Within r2SCAN+rVV10, the reaction O-H* + Ru(tmm)(CO)3 → O-Ru(CO)3(tmm·H)* (Ru(tmm)(CO)3 = tricarbonyl(trimethylenemethane)ruthenium) at a full inhibitor layer of pivalic acid (bound by tBuCOOH + OH* → C5H9O2* + H2O; 2.8 per nm²), less one molecule per cell, on amorphous SiO2 surface bearing 4.1 OH groups per nm² (1.45 nm² cell) (remark: an unconfirmed saddle; one patch of a glass that a learned potential made; the slab has a lower form) is found to have a Bader charge on the reacting O atom in the transition state of -1.51 e, a Bader charge on the reacting H atom in the transition state of 0.31 e, a Bader charge on the reacting Ru atom in the transition state of 0.98 e and a Bader charge on the reacting C atom in the transition state of -0.20 e.